Computed values

## rhombohedral CaIn2O6Zr (R32)
mBJ results
electron effective mass m*: 1.18 m_0